{"formula": "zincblende boron phosphide", "case": "C in an interstitial position (Cᵢ), q = +1, 1 unpaired spin, defect density 1e20 cm⁻³, without phonon-carrier scattering", "xc": "PBEsol (partly with r2SCAN force constants) + T-matrix and Boltzmann transport", "remark": "the same calculation in r2SCAN missed its lab check on dopants that give free carriers; leaves out scattering by the defect's spin or reorientation; from a small supercell, whose images affect the defect strongly", "lattice thermal conductivity at 300 K with defect scattering from force-constant changes only (defect mass neglected) [W m⁻¹ K⁻¹]": 192}
{"formula": "the reaction CH2C* + O* → CHC* + OH* on Ru(10-15)", "xc": "optB88-vdW//rev-vdW-DF2", "remark": "the same calculation in rev-vdW-DF2 missed its lab check", "activation barrier with respect to the separately adsorbed reactants [eV]": 1.52}
{"formula": "alpha-quartz SiO2", "sg": "P3221", "case": "interstitial Ir, net spin 0 μB at charge -1 and 1 μB at charge -2, in a metastable form at charge -1", "xc": "r2SCAN meta-GGA", "ΔQ in the one-dimensional configuration coordinate diagram (-1/-2) [amu^½ Å]": 4.53, "maximum atomic displacement between charge states -1 and -2 [Å]": 0.30}
{"formula": "bare (-111) surface of the monoclinic polymorph of ZrO₂", "case": "ordered monolayer of the sulfonic acid C8H18O3S (R-SO3H → RSO3* + H*, R = octyl, H* on a surface anion), 1-molecule cell, 2.25 molecules/nm²", "xc": "rev-vdW-DF2", "remark": "this kind of calculation missed its lab check; such changes were mostly too negative", "ΔΦ (vacuum level shift, no band bending) [eV]": -1.12}
{"formula": "gas-phase reaction Ag(hfac) + H2O → Ag(OH) + Hhfac", "case": "hfac: hexafluoroacetylacetonato", "xc": "ωB97M-V//PBE0-D3(BJ)", "remark": "not checked against measurements", "ΔH_rxn at 298 K [kJ mol⁻¹]": 129.0, "ΔGr at 298 K and 1 bar [kJ mol⁻¹]": 122, "ΔGr at 500 K and 1 bar [kJ mol⁻¹]": 117, "ΔGr at 700 K and 1 bar [kJ mol⁻¹]": 111}
{"formula": "the gas-phase oxidative addition Cu(hfac) + H2 → CuH2(hfac)", "case": "hfac: hexafluoroacetylacetonate", "xc": "ωB97X-D3(BJ)", "remark": "a species has a lower, rearranged form; a species is a high-lying triplet, not what would really form", "internuclear distance R(H–H) of the broken bond in the product structure [Å]": 2.45, "bond order (Mayer) of the cleaved hydrogen–hydrogen bond in the reaction product": 0.00, "Cu-H distance (shorter new bond in the product) [Å]": 1.52, "Cu-H Mayer bond order (shorter new bond in the product)": 0.83, "Cu-H distance (longer new bond in the product) [Å]": 1.74, "Cu-H Mayer bond order (longer new bond in the product)": 0.44}
{"formula": "zinc(II) oxide", "case": "Au-for-Zn substitution (AuZn), charge +2, spin 1/2, about Cs symmetry, nucleus: O with 4 Zn at 1.94 to 1.98 Å, 3.09 Å from the atom with the most spin, mean of 2 alike", "xc": "HSE06 hybrid DFT", "integrated p spin density inside the atomic PAW sphere [electrons]": 0.026}
{"formula": "cubic ruthenium aluminide", "sg": "#221", "case": "shear plane (110), shear direction [1-11], remaining stresses zero", "xc": "RPBE", "remark": "the same calculation in r2SCAN missed its lab check; in r2SCAN an instability sets in before the peak", "ideal shear strength τ_max (first peak of true stress vs. strain) [GPa]": 16.1}
{"formula": "Si₀.₅Ge₀.₅(001)-2×1 with H surface coverage, in-plane lattice constant fixed to that of Si (ε = −2.0%)", "case": "reaction Si2H6(g) + H* → SiH3* + SiH4(g) (exchange with a surface group; the molecule's Si atom gives one of its own H atoms to the leaving group, and takes the surface's) at a surface Si atom, 2.36 nm² simulation cell", "xc": "transition-state theory on r2SCAN+rVV10", "remark": "not checked against measurements; one random arrangement of the alloy", "common logarithm of the barrier-crossing frequency per free site, in s⁻¹, from the gas at 1 Torr and 400 °C": -9.3, "common logarithm of the barrier-crossing frequency per free site, in s⁻¹, from the gas at 1 Torr and 600 °C": -6.5, "common logarithm of the barrier-crossing frequency per free site, in s⁻¹, from the gas at 1 Torr and 800 °C": -4.7, "common logarithm of the barrier-crossing frequency per free site, in s⁻¹, from the gas at 1 Torr and 1000 °C": -3.5, "log₁₀ of the first-order rate constant for reaction from the adsorbed state, in s⁻¹, at 400 °C": -1.0, "log₁₀ of the first-order rate constant for reaction from the adsorbed state, in s⁻¹, at 600 °C": 2.1}
{"formula": "the gas-phase ion-pair formation e⁻ + InMe2(OH) → InMe2⁺ + OH⁻ + e⁻", "xc": "ωB97M-V//ωB97X-D3(BJ)", "remark": "not checked against measurements", "reaction threshold energy from thermochemistry at 0 K [eV]": 8.10}
{"formula": "gas-phase oxidative addition IrCp(CO) + CH4 → IrH(CH3)Cp(CO)", "xc": "transition-state theory with Eckart tunneling on PW6B95-D3(BJ)//ωB97X-D3(BJ)", "remark": "the same calculation in ωB97M-V missed its lab check on rates; needs a change of spin, so may be far slower; may be far slower at low pressure; a path in another spin may be far faster; strong spin-orbit coupling is left out", "log10(k∞/cm³ molecule⁻¹ s⁻¹) at 100 °C on the triplet surface": -32.6, "log10(k∞/cm³ molecule⁻¹ s⁻¹) at 200 °C on the triplet surface": -28.3, "log10(k∞/cm³ molecule⁻¹ s⁻¹) at 300 °C on the triplet surface": -25.4, "log10(k∞/cm³ molecule⁻¹ s⁻¹) at 400 °C on the triplet surface": -23.3}
{"formula": "orthorhombic WY₃B₇", "sg": "#63", "case": "geometry optimized at the r²SCAN level, axis convention a < c < b", "xc": "PBEsol + Boltzmann transport with a constant mean free path", "remark": "not checked against measurements", "transverse orbital magnetoresistance Δρ/ρ at Bλ = 100 T nm (averaged over three axes) [%]": 7.4, "transverse orbital magnetoresistance Δρ/ρ at Bλ = 1000 T nm (averaged over three axes) [%]": 210, "orbital Δρ∥/ρ0 averaged over three axes at Bℓ = 100 T·nm [%]": 3.7, "orbital Δρ∥/ρ0 averaged over three axes at Bℓ = 1000 T·nm [%]": 45}